{"compound": "L12 Ni3Ge", "space_group": "#221", "system": "arsenic substitutional on germanium (As_Ge), 12.5% As", "method": "LDA", "remark": "doubtful: the average over energy may be far from the value at the Fermi level itself, and can even change the other way", "DOS within ~0.4 eV of EF [states/eV per atom]": 0.649}
{"compound": "C54 TiSi2", "space_group": "Fddd", "method": "HISS", "DOS within ~0.4 eV of EF [states/eV per atom]": 0.274}
{"compound": "ZrTaIr6", "space_group": "#123", "method": "MS0", "DOS within ~0.4 eV of EF [states/eV per atom]": 0.534}
{"compound": "NiAs-type AlAs", "space_group": "P63/mmc", "system": "Ge substituting for As, 1 in 36", "method": "rVV10", "DOS within ~0.4 eV of EF [states/eV per atom]": 0.259}